Formula & Case & Method & Remark & Result \\
\hline
amorphous SiO2 film surface with an areal OH density of 4.1/nm² & reaction phenol → OPh* + H* (by O-H scission, opening one of the surface's Si-O bonds), 1.45 nm² cell & optB88-vdW//r²SCAN+rVV10 & r2SCAN+rVV10 missed its lab check on barriers; a lower path may exist; one patch of a glass that a learned potential made; the adsorbed and transition states count from slightly different forms of the surface; the slab has a lower form & activation barrier (from the adsorbed state) 1.71 eV \\
amorphous Al2SiO5 & reaction Si-O + H2O → Si-OH + H-O of one molecule with one Si-O bond, at one 1.61 Å bond picked for a low transition state, with the attacked Si bonded to 4 O, and the leaving O to 1 Si and 1 Al at an angle of 122° to the bond & rev-vdW-DF2 on r²SCAN+rVV10 geometries & barely checked against measurements; a learned potential made the glass; other bonds change too; probably about 0.2 eV too low, to judge by coupled cluster on molecules; the search is unsure in glasses with a metal; includes the molecule's move from another atom, where it may react more easily; the attacked bond doesn't fully break & activation barrier (from the molecule's lowest state beside the bond) 0.51 eV \\